Formula	System	Method	Remark	Result
F-decorated α-quartz SiO₂(0001), 9.7 F per nm²	etch step (*O)SiF3 + Cl2(g) → *OCl + SiClF3(g) (Cl2 breaking the last Si-O back bond; once the site has reacted with 1 HF), 1.44 nm² supercell	r2SCAN+rVV10	-	ZPE correction to E_a (from the adsorbed state) -0.01 eV; zero-point vibrational energy correction to the TS energy, with separated reactants as the zero of energy 0.01 eV; ZPE contribution to the adsorption energy of the unreacted adsorbed state 0.02 eV; ΔZPE of reaction (separated reactants → separated products) -0.02 eV
β-phase Si₃N₄ (101̄0) surface functionalized with NH₂ at 4.5 groups/nm² and NH at 4.5 groups/nm²	etch step (*N)SiF3 + HF(g) → *NH + SiF4(g) (HF breaking the last Si-N back bond; once the site has reacted with 2 HF; the site also has a dative bond to *NH2), cell area 1.32 nm²	r2SCAN+rVV10	-	barrier ZPE correction (referenced to the adsorbed initial state) -0.04 eV; change in zero-point energy from the separated reactants to the transition state 0.03 eV; ZPE(adsorbed reactant state) − ZPE(separated reactants) 0.07 eV; ΔZPE of reaction (isolated reactants to isolated products) 0.04 eV
otherwise H-terminated diamond (110) surface	reaction C2H4(g) → C2H4* (addition to dangling bonds; one C atom bonds to the bare site) at a bare C atom, co-adsorbed H on an adjacent C, slab supercell with 1.07 nm² surface area per side	r2SCAN+rVV10	-	zero-point vibrational contribution to the activation energy out of the adsorbed precursor state 0.00 eV; ZPE correction to the apparent activation barrier, measured from the separated reactants 0.04 eV; change in the pre-reaction adsorption energy on including ZPE 0.04 eV; zero-point energy correction to the reaction energy from the separated reactants to the product 0.09 eV
hydrogen-terminated germanium (110) with one Ge-H bond per top-layer atom	etch step (*Ge)(*GeH)2Ge• + NF3(g) → (*Ge)(*GeH)2GeF + NF2(g) (the dangling bond taking F from NF3), cell area 1.36 nm²	r2SCAN+rVV10	-	barrier ZPE correction (referenced to the adsorbed initial state) -0.04 eV; change in zero-point energy from the separated reactants to the transition state -0.03 eV; ZPE(adsorbed reactant state) − ZPE(separated reactants) 0.01 eV; ΔZPE of reaction (isolated reactants to isolated products) -0.05 eV
β-ZrF4(100)	ligand transfer F* + SiCl3(CH3) → Cl* + SiFCl2(CH3), which hands Cl to a top Zr atom (originally bonded to 6 F), 1.54 nm² cell	r2SCAN+rVV10	-	ZPE correction to E_a (from the adsorbed state) 0.00 eV; zero-point vibrational energy correction to the TS energy, with separated reactants as the zero of energy 0.03 eV; ZPE contribution to the adsorption energy of the unreacted adsorbed state 0.03 eV; ΔZPE of reaction (separated reactants → separated products) 0.01 eV
hydroxylated α-Al₂O₃(0001), with 15.3 bridging OH per nm²	reaction O-H* + O-Ta(NMe2)4* → (O)2Ta(NMe2)3* + HNMe2 (later ligand exchange; following O-H* + Ta(NMe2)5 → O-Ta(NMe2)4* + HNMe2; the grafted Ta is bonded to one O of the surface), cell area 1.37 nm²	r2SCAN+rVV10	-	zero-point correction to the reaction barrier -0.10 eV; ZPE change from reactants to separated products 0.03 eV
(2×1) dimer reconstruction of silicon (100) bearing one chemisorbed hydrogen atom on each dimer atom	reaction Si-H* + Al(NMe2)3 → Si-Al(NMe2)2* + HNMe2 (ligand exchange on a hydrogen-ended surface), cell area 1.18 nm²	r2SCAN+rVV10	-	ZPVE correction to ΔE‡ referenced to the adsorbed reactants -0.03 eV; ZPE(TS) − ZPE(separated reactants) -0.04 eV; vibrational zero-point contribution to the adsorption energy ΔE_ads in the pre-reaction complex -0.01 eV; ΔZPE (separated reactants → separated products) 0.07 eV
hydroxylated β-Ga2O3(010), with 5.8 terminal OH and 5.8 bridging OH per nm²	reaction O-H* + Ga(iPr)3 → O-Ga(iPr)2* + C3H8 (first ligand exchange), 1.37 nm² cell	r2SCAN+rVV10	-	zero-point vibrational contribution to the activation energy out of the adsorbed precursor state -0.14 eV; ZPE correction to the apparent activation barrier, measured from the separated reactants -0.09 eV; change in the pre-reaction adsorption energy on including ZPE 0.05 eV; ΔZPE of reaction (separated reactants → separated products) 0.02 eV
clean Ag(111) slab	etch step CCl4(g) → CCl3 (on 1 Ag) + Cl (on 3 Ag) (CCl4 breaking its C-Cl bond), 1.15 nm² supercell	r2SCAN+rVV10	-	ZPE correction to E_a (from the adsorbed state) -0.03 eV; zero-point vibrational energy correction to the TS energy, with separated reactants as the zero of energy -0.03 eV; ZPE contribution to the adsorption energy of the unreacted adsorbed state 0 eV; zero-point energy correction to the reaction energy, from separated reactants to product -0.04 eV
hydroxylated monoclinic HfO₂(1̄11) with 2.3 terminal and 2.3 bridging OH/nm²	reaction O-H* + Mn(iPr-amd)2 → O-Mn(iPr-amd)* + HiPr-amd (first ligand exchange; iPr-amd = N,N'-diisopropylacetamidinato), 1.31 nm² supercell	r2SCAN+rVV10	crowded by its periodic images	zero-point vibrational contribution to the activation energy out of the adsorbed precursor state -0.11 eV; ZPE correction to the apparent activation barrier, measured from the separated reactants -0.11 eV
otherwise hydrogen-covered (0001̄) face of 4H-SiC with bilayer steps	reaction BH2* → BH* + H* (decomposition of an adsorbed fragment; the group's H moves to a surface Si atom that is two bonds from its site) at two neighbouring atoms of a step's edge (Si-BH2 and bare Si), 2.62 nm² supercell	r2SCAN+rVV10	-	E_ZPE(TS) − E_ZPE(initial state) -0.07 eV; zero-point energy correction to the reaction energy -0.04 eV
hydroxylated w-ZnO(101̄0) (3.0 terminal OH, 3.0 bridging OH and 3.0 H₂O per nm²)	reaction O-H* + ZnEt2 → O-ZnEt* + C2H6 (first ligand exchange), 1.34 nm² supercell	r2SCAN+rVV10	-	zero-point vibrational contribution to the activation energy out of the adsorbed precursor state -0.10 eV; ZPE correction to the apparent activation barrier, measured from the separated reactants -0.12 eV; change in the pre-reaction adsorption energy on including ZPE -0.02 eV; ΔZPE of reaction (separated reactants → separated products) -0.02 eV